DFT results

Bi1 Cu1 La2 S5 [Ima2, no. 46] | DFT-HSE06 (remark: without LO-TO splitting) | ω_max(Γ) 355 cm⁻¹
Ir5 V1 [Cmmm, no. 65] | DFT-PBEsol | formation energy per atom -0.3 eV atom⁻¹
Al1 As2 In2 N1 [P3m1, no. 156] | PET-OMAD-S (machine-learned potential) | mean atomic volume 22 Å^3/atom
Cl6 Cs2 Pd1 [Fm-3m, no. 225] | optB88-vdW | theoretical VBM–CBM gap 1.4 eV